DFT results

hybrid DFT (HSE06) run on ordered GaAs₀.₁₂₅Sb₀.₈₇₅ (P2), As(Ga)× (site 2 of 4), vs. pure elements, 32 atoms/cell (remark: doubtful: it includes the strain energy of another functional's geometry) finished: formation enthalpy = 1.91 eV
DFT (LDA) run on Cu₇P (Fm3̄m), Hᵢ×, supercell of 32 atoms, under copper-rich conditions (remark: doubtful: it includes the strain energy of another functional's geometry) finished: formation enthalpy = 0.07 eV
hybrid DFT (HSE06) run on HgRhF6 (R-3), neutral Hg vacancy, 32-atom cell, from the pure elements (remark: doubtful: it includes the strain energy of another functional's geometry) finished: formation enthalpy = 4.33 eV
DFT-PBEsol run on ZrTiCSe (P6₃mc), Ti(Zr)×, vs. pure elements, 32 atoms/cell finished: formation enthalpy = 0.40 eV